Simulation summary

Q: What does r2SCAN ΔSCF give for an interstitial Cu atom in monoclinic HfO₂ (charge -1, atom: O with 1 Cu at 1.95 Å and 3 Hf at 2.14 to 2.18 Å, 2.0 Å from the defect) (remark: such values missed their lab check)?
A: The O 1s core-level shift relative to the same site in the perfect crystal is 0.20 eV, the O 1s BE shift referenced to the mean over O sites in the pristine host is -0.05 eV, the initial-state O 1s binding-energy shift with respect to the corresponding site in the pristine crystal is 0.43 eV and the final-state relaxation contribution to the O 1s BE shift from the perfect-lattice value at the same site is -0.23 eV.

Task: estimate the RPBE//rev-vdW-DF2 result for O2 adsorbed on Al/Rh-terminated RhAl(110) (remark: the same calculation in rev-vdW-DF2 missed its lab check on binding energies; some starts fell apart, so it may be short-lived).
Answer: adsorption Gibbs free energy ΔG_ads(T, p) at T = 200 °C and p = 10 Pa, harmonic approximation 0.51 eV, adsorption Gibbs free energy ΔG_ads(T, p) at T = 300 °C and p = 10 Pa, harmonic approximation 0.75 eV and adsorption Gibbs free energy ΔG_ads(T, p) at T = 400 °C and p = 10 Pa, harmonic approximation 1.00 eV